PBEsol on HSE06 geometries predicts that a Zn-site vacancy neighboring a Si atom occupying a Zn lattice site (VZn–SiZn) in O1 Zn1 (charge +1, spin 1/2, about C1 symmetry, nucleus: Zn with 4 O at 1.93 to 2.01 Å, 2.01 Å from the atom with the most spin) has a ⁶⁷Zn quadrupolar coupling constant C_Q of 8.76 MHz and an integrated spin magnetization in the atom's Voronoi volume of 0.017 electrons. DFT-r2SCAN gives an As atom occupying a Si lattice site (AsSi) in alpha-quartz SiO2 (P3221, no. 154) (charge +1, atom: Si with 4 O at 1.60 to 1.68 Å, 3.1 Å from the defect) a net Bader charge on Si in the ground state of 3.23 e and a Bader charge difference Δq of Si (defective minus pristine crystal) of 0.00 e.